[LAK on r2SCAN geometries] a-InGaZnO4, Zn atom (bonded to 4 O; 2.61 Å from the defect) at interstitial H (charge +1; as a hydroxyl; nearest metals Ga at 2.5 Å, Zn at 2.5 Å, Zn at 2.5 Å, Zn at 2.6 Å and Ga at 3.0 Å) (remark: such values missed their lab check; a learned potential made the glass): C_Q (e²qQ/h) of ⁶⁷Zn = 30.7 MHz